First-principles data

- NaScHf2O6 [Amm2]: GGA-PBE volume 14 Å³/atom
- bismuth-I: LAK (remark: doubtful: it relaxed to a cell whose proportions differ from the given one's by over 8%) density of electronic states g(E) within roughly 0.4 eV on either side of the Fermi level 0.148 states/eV per atom
- ordered AlSe0.5S0.5 [R3m]: PBE+D3 effective mass of electrons 0.47 m_0
- antifluorite magnesium plumbide: vdW-DF-cx (remark: doubtful) density of electronic states g(E) within roughly 0.2 eV on either side of the Fermi level 0.064 states/eV per atom
- SrCaVO4 [I4mm]: GGA-PBEsol (remark: doubtful: it includes the strain energy of another functional's geometry) ΔHf -2.9 eV/atom
- MoAl2 [I41/amd], at 2 GPa: GGA-PBE cell parameter a 3.881 Å, c lattice constant 23.94 Å, density 5.523 g/cm^3, average nearest-neighbor distance ⟨dNN⟩ 2.632 Å, distance from aluminum to the closest atom in its first coordination shell 2.628 Å, longest center-to-vertex distance in the Al coordination polyhedron 2.873 Å
- Ga7P5As2 [R3m]: LAK (remark: doubtful: it includes the strain energy of another functional's geometry) ΔHf -0.5 eV/atom
- VMoN2 [P-6m2], at the lattice parameters of TiMoN2: optB88-vdW calculated Eg 0.0 eV